DFT results

crystal, symmetry, system, functional, nearest-neighbor Ru-N distance (charge state -1) [angstrom], off-centre displacement of the Ru atom at charge -1 [angstrom], nearest-neighbor Ru-N distance (charge state -2) [angstrom], off-centre displacement of the Ru atom at charge -2 [angstrom], nearest-neighbor Ru-N distance (charge state -4) [angstrom], off-centre displacement of the Ru atom at charge -4 [angstrom]
orthorhombic Si2CN4, Aea2, Ru(C), HSE06, 1.73, 1.20, 1.72, 1.14, 1.88, 1.79